compound, system, theory, remark, Bader effective charge of ruthenium in the ground state [e], Bader charge of Ru with the core hole (hole charge included) [e]
"O-precovered Ru(0001) (0.25 ML, hcp sites, 2×2)", "surface Ru atom (bonded to H, O and 9 Ru; 1.1 Å below the adsorbate-free surface's top heavy atom; one of 2 alike) beside reacted SiH2(NHtBu)2 (split into C8H20N2Si (on O and Ru) and 2 × H (on Ru)), adsorbed at a surface density of 0.57 × 10¹⁴ per cm²", r2SCAN on r2SCAN+rVV10 geometries, other products may be lower, 0.29, -0.03